First-principles data

Calculations on a Ga atom (with a share of the trapped electrons; neighbours O at 1.87, 1.88 and 1.95 Å; nearest metal Ga at 2.44 Å; 1.71 Å from the defect) at an O vacancy holding one H (charge -1; as H on metal; the missing O was bonded to 3 Ga; nearest metals Ga at 1.5 Å, Ga at 1.7 Å, Ga at 2.2 Å, Ga at 2.9 Å and Ga at 3.4 Å) in Ga2O3 with an amorphous structure with LAK on r²SCAN geometries (remark: such values missed their lab check; a learned potential made the glass; metals trap two of the electrons, and in HSE06 such forms are almost never as stable as charge +1; includes a lasting rearrangement of the glass; the sign means little, as η is near 1) yield a quadrupole coupling C_Q of ⁷¹Ga of 23.4 MHz and a field-gradient asymmetry η of 0.90.
Calculations on a Ga atom (bonded to 4 O; to 5 O without the defect; 2.34 Å from the defect) at an O vacancy holding two H (charge +2; as one H on metal and a hydroxyl; the missing O was bonded to 1 In and 3 Ga; nearest metals Ga at 1.9 Å, Ga at 2.2 Å, Ga at 2.3 Å, In at 2.5 Å and Ga at 3.6 Å) in amorphous In-Ga mixed oxide with a molar In-to-Ga ratio of 1:5 with HSE06 on r²SCAN geometries (remark: such values missed their lab check; a learned potential made the glass; the sign means little, as η is near 1) yield a quadrupole coupling C_Q of ⁷¹Ga of 21.1 MHz.
With r²SCAN with semicore states, we obtain for a Ga atom (bonded to 4 O at 1.81 to 1.89 Å) (the lower in coupling of 2 such) in low-density a-InGaZnO4 (ρ = 5.24 g/cm³) (defect-free, quenched sample 2) (remark: such values missed their lab check; a learned potential made the glass) a quadrupole coupling C_Q of ⁷¹Ga of -9.5 MHz.
Calculations on a Ga atom (bonded to 5 O at 1.86 to 2.02 Å) in amorphous In-Ga mixed oxide with a molar In-to-Ga ratio of 1:2 (defect-free, quenched sample 1) with r2SCAN meta-GGA (remark: such values missed their lab check; a learned potential made the glass) yield a quadrupole coupling C_Q of ⁷¹Ga of 14.9 MHz and a field-gradient asymmetry η of 0.85.
Calculations on a Ga atom (bonded to 5 O at 1.82 to 2.05 Å) in amorphous In-Ga-Zn oxide (In:Ga:Zn = 1:3:6) (defect-free, quenched sample 4) with r²SCAN with semicore states (remark: such values missed their lab check; a learned potential made the glass) yield a quadrupole coupling C_Q of ⁷¹Ga of -17.8 MHz.
Calculations on a Ga atom (bonded to 4 O; 2.84 Å from the defect) at an O vacancy holding two H (charge 0; as two H on metals; the missing O was bonded to 2 In and 1 Zn; nearest metals In at 2.0 Å, Zn at 2.3 Å, In at 2.4 Å, Ga at 2.8 Å and Ga at 3.4 Å) in amorphous In-Ga-Zn oxide (In:Ga:Zn = 3:2:1) with r2SCAN meta-GGA (remark: such values missed their lab check; a learned potential made the glass) yield a quadrupole coupling C_Q of ⁷¹Ga of -17.8 MHz and a field-gradient asymmetry η of 0.34.
Calculations on a Ga atom (bonded to 4 O; 3.67 Å from the defect) at interstitial H (charge -1; as a hydroxyl; nearest metals Ga at 2.4 Å, Zn at 2.6 Å, In at 3.0 Å, Ga at 3.1 Å and Zn at 3.3 Å) in amorphous In-Ga-Zn oxide (In:Ga:Zn = 1:3:2) with r2SCAN meta-GGA (remark: such values missed their lab check; a learned potential made the glass; metals trap two of the electrons, and in HSE06 such forms are almost never as stable as charge +1; includes a lasting rearrangement of the glass) yield a quadrupole coupling C_Q of ⁷¹Ga of -15.3 MHz and a field-gradient asymmetry η of 0.86.
With r2SCAN meta-GGA, we obtain for a Ga atom (neighbours O at 1.81, 1.87, 1.99 and 2.08 Å; H at 1.59 Å; nearest metal Ga at 3.04 Å; 1.58 Å from the defect) at an O vacancy holding one H (charge -1; as H on metal; the missing O was bonded to 3 In and 1 Ga; nearest metals Ga at 1.7 Å, In at 1.8 Å, In at 2.5 Å, Ga at 3.6 Å and Ga at 3.7 Å) in amorphous In-Ga mixed oxide with a molar In-to-Ga ratio of 1:1 (remark: such values missed their lab check; a learned potential made the glass; metals trap two of the electrons, and in HSE06 such forms are almost never as stable as charge +1; the sign means little, as η is near 1) a quadrupole coupling C_Q of ⁷¹Ga of 15.5 MHz and a field-gradient asymmetry η of 0.92.
With r2SCAN meta-GGA, we obtain for a Ga atom (bonded to 4 O; 3.93 Å from the defect) at an O vacancy (charge +2; the missing O was bonded to 1 Ga and 2 Zn; nearest metals Zn at 2.1 Å, Ga at 2.5 Å, Zn at 2.5 Å, Ga at 2.6 Å and Ga at 3.7 Å) in amorphous Ga-Zn mixed oxide with a molar Ga-to-Zn ratio of 1:2 (remark: such values missed their lab check; a learned potential made the glass) a quadrupole coupling C_Q of ⁷¹Ga of -10.6 MHz and a field-gradient asymmetry η of 0.47.
With HSE06 on r²SCAN geometries, we obtain for a Ga atom (bonded to 4 O; 2.93 Å from the defect) at an O vacancy holding two H (charge +2; as one H on metal and a hydroxyl; the missing O was bonded to 3 In and 1 Ga; nearest metals In at 2.1 Å, Ga at 2.1 Å, In at 2.4 Å, In at 2.6 Å and In at 3.3 Å) in amorphous In-Ga oxide (In:Ga = 2:1) (remark: such values missed their lab check; a learned potential made the glass) a quadrupole coupling C_Q of ⁷¹Ga of 17.8 MHz.
With r2SCAN meta-GGA, we obtain for a Ga atom (bonded to 5 O; 3.55 Å from the defect) at an O vacancy holding one H (charge +1; as H on metal; the missing O was bonded to 1 In and 2 Ga; nearest metals Ga at 1.7 Å, In at 2.0 Å, Ga at 2.8 Å, Ga at 2.9 Å and Ga at 3.3 Å) in In-Ga-Zn oxide (amorphous, 2:3:1 metal atomic ratio) (remark: such values missed their lab check; a learned potential made the glass) a quadrupole coupling C_Q of ⁷¹Ga of -11.7 MHz and a field-gradient asymmetry η of 0.63.
With HSE06 on r²SCAN geometries, we obtain for a Ga atom (bonded to 4 O at 1.82 to 1.88 Å) in amorphous Ga-Zn oxide (Ga:Zn = 2:1) (defect-free, quenched sample 2) (remark: such values missed their lab check; a learned potential made the glass) a quadrupole coupling C_Q of ⁷¹Ga of -13.9 MHz.
With LAK on r²SCAN geometries, we obtain for a Ga atom (bonded to 5 O; 2.98 Å from the defect) at an O vacancy holding two H (charge 0; as two H on metals; the missing O was bonded to 3 In; nearest metals In at 2.0 Å, In at 2.2 Å, In at 2.3 Å, Ga at 3.0 Å and Zn at 3.1 Å) in In-Ga-Zn oxide (amorphous, 4:2:3 metal atomic ratio) (remark: such values missed their lab check; a learned potential made the glass) a quadrupole coupling C_Q of ⁷¹Ga of 14.5 MHz.
With r2SCAN meta-GGA, we obtain for a Ga atom (bonded to 4 O at 1.82 to 1.91 Å) (the higher in coupling of 2 such) in In-Ga-Zn oxide (amorphous, 2:1:1 metal atomic ratio) (defect-free, quenched sample 1) (remark: such values missed their lab check; a learned potential made the glass) a quadrupole coupling C_Q of ⁷¹Ga of 20.6 MHz and a field-gradient asymmetry η of 0.44.
Calculations on a Ga atom (bonded to 4 O at 1.81 to 1.90 Å) in amorphous In-Ga-Zn oxide (In:Ga:Zn = 1:2:1) (defect-free, quenched sample 2) with r2SCAN meta-GGA (remark: such values missed their lab check; a learned potential made the glass) yield a quadrupole coupling C_Q of ⁷¹Ga of 17.7 MHz and a field-gradient asymmetry η of 0.79.
Calculations on a Ga atom (bonded to 4 O at 1.82 to 1.89 Å) in In-Ga-Zn oxide (amorphous, 1:1:2 metal atomic ratio) (defect-free, quenched sample 2) with r²SCAN with semicore states (remark: such values missed their lab check; a learned potential made the glass) yield a quadrupole coupling C_Q of ⁷¹Ga of -13.7 MHz.
With r2SCAN meta-GGA, we obtain for a Ga atom (bonded to 4 O; 3.66 Å from the defect) at an O vacancy holding one H (charge +1; as H on metal; the missing O was bonded to 1 Ga and 3 Zn; nearest metals Zn at 1.7 Å, Zn at 1.8 Å, Zn at 2.6 Å, Ga at 3.2 Å and Ga at 3.2 Å) in amorphous Ga-Zn oxide (Ga:Zn = 1:1) (remark: such values missed their lab check; a learned potential made the glass; includes a lasting rearrangement of the glass) a quadrupole coupling C_Q of ⁷¹Ga of 15.1 MHz and a field-gradient asymmetry η of 0.38.
With r2SCAN meta-GGA, we obtain for a Ga atom (bonded to 5 O; 3.98 Å from the defect) at interstitial H (charge +1; as a hydroxyl; nearest metals Zn at 2.5 Å, Zn at 2.6 Å, Ga at 2.7 Å, In at 2.7 Å and In at 2.9 Å) in In-Ga-Zn oxide (amorphous, 2:2:1 metal atomic ratio) (remark: such values missed their lab check; a learned potential made the glass) a quadrupole coupling C_Q of ⁷¹Ga of -16.9 MHz and a field-gradient asymmetry η of 0.71.
With HSE06 on r²SCAN geometries, we obtain for a Ga atom (bonded to 4 O at 1.82 to 1.93 Å) in In-Ga-Zn oxide (amorphous, 2:1:2 metal atomic ratio) (defect-free, quenched sample 2) (remark: such values missed their lab check; a learned potential made the glass) a quadrupole coupling C_Q of ⁷¹Ga of 20.5 MHz.
Calculations on a Ga atom (bonded to 4 O; 3.13 Å from the defect) at an O vacancy holding one H (charge -1; as H on metal; the missing O was bonded to 1 In, 1 Ga and 2 Zn; nearest metals Zn at 1.6 Å, In at 1.6 Å, Zn at 2.1 Å, Zn at 2.4 Å and Ga at 2.9 Å) in In-Ga-Zn oxide (amorphous, 1:1:4 metal atomic ratio) with r2SCAN meta-GGA (remark: such values missed their lab check; a learned potential made the glass; it may ionize in a larger cell; metals trap two of the electrons, and in HSE06 such forms are almost never as stable as charge +1) yield a quadrupole coupling C_Q of ⁷¹Ga of 7.7 MHz and a field-gradient asymmetry η of 0.37.
With HSE06 on r²SCAN geometries, we obtain for a Ga atom (bonded to 5 O at 1.82 to 2.15 Å) in amorphous In-Ga-Zn oxide (In:Ga:Zn = 2:1:3) (defect-free, quenched sample 2) (remark: such values missed their lab check; a learned potential made the glass) a quadrupole coupling C_Q of ⁷¹Ga of -31.7 MHz.
Calculations on a Ga atom (bonded to 5 O at 1.83 to 2.18 Å) in In-Ga-Zn oxide (amorphous, 1:4:1 metal atomic ratio) (defect-free, quenched sample 1) with HSE06 on r²SCAN geometries (remark: such values missed their lab check; a learned potential made the glass) yield a quadrupole coupling C_Q of ⁷¹Ga of -25.2 MHz.